DFT results

tetragonal CGe2Si (P-4m2) by TPSS => density of states within about 0.4 eV of the Fermi level 0.077 states/eV per atom
tetragonal intermetallic Pt2CuAl (P4/mmm), substitutional Ge on the Al site (GeAl), 1 out of 8 by DFT (PBE) => density of states within about 0.4 eV of the Fermi level 0.218 states/eV per atom
orthorhombic titanium niobium carbide (Ti3NbC2) (Imm2), neutral Ti vacancy (VTi) (site 3 of 3), 24-atom simulation cell by DFT (PBEsol) => density of states within about 0.4 eV of the Fermi level 0.628 states/eV per atom
monoclinic GePt8Si3 (C2/m), neutral Ge on the Pt site (GePt) (next to 2 Ge, 6 Pt and 2 Si), 24-atom simulation cell by AM05 => density of states within about 0.4 eV of the Fermi level 0.365 states/eV per atom